DFT results

PBE run on MnP-type NiSi [Pnma], (001) surface, 8.5 Å film finished: WF = 4.54 eV; vs measured: NiSi (Pnma): work function = 4.82 eV
PBEsol run on monoclinic GaAlO3 [Cm, No. 8], N at the O position (next to 3 Ga), 5.56% N substitution finished: a-axis length = 12.11 Å, length of lattice vector b = 2.988 Å, c = 5.729 Å, ⟨d⟩ from the doped site to its 3 NNs = 1.909 Å, change in cell volume per atom = 0.799 %
PBEsol run on rhombohedral TiCrC2(11-20) slab [R-3m, No. 166], 5.9 Å thin film (remark: doubtful) finished: WF = 4.34 eV
SCAN run on 2H-SiC [P63mc], (10-10) surface, 13.3 Å film, hydrogen-capped finished: ionization potential (IP) = 5.15 eV
r²SCAN run on orthorhombic HfWO4(010) slab [Cmmm, No. 65], 3.5 Å thin film finished: N(E) within ~0.2 eV of E_F = 0.456 states/eV per atom
PBEsol run on LiNiO2 [I41/amd], (001) surface, 8.3 Å film (remark: doubtful: it includes the strain energy of another functional's geometry) finished: surface formation energy = 1.46 J/m2
LDA run on Ge [Ia-3], Ga substituting for Ge, 1 in 32 finished: N(E) within ~0.4 eV of E_F = 0.177 states/eV per atom
r²SCAN run on As4S2OSe3, atomically thin sheet (remark: doubtful) finished: EA = 4.25 eV
SCAN run on orthorhombic Ga3PAs2(010) slab [Imm2, No. 44], 11.8 Å thin film finished: ionization potential (IP) = 5.22 eV
LDA run on trigonal calcium zirconate(11-20) slab [P3m1, No. 156], 5.3 Å thin film finished: EA = 1.93 eV
PBEsol run on tetragonal lutetium nitride [I4/mmm, No. 139], with -0.8% equibiaxial strain applied parallel to (001) finished: N(E) within ~0.4 eV of E_F = 0.032 states/eV per atom
r2SCAN+D3(BJ) run on alpha-antimony(III) telluride, neutral Te monovacancy (6-fold site), supercell size: 35 atoms finished: mean outward relaxation of the nearest neighbours around the defect = -0.103 Å, maximum change in position of a host atom = 0.151 Å